DFT results

DFT (LDA) run on InPdAu6 (I4/mmm) (remark: doubtful: it includes the strain energy of another functional's geometry) finished: energy of formation = -0.13 eV per atom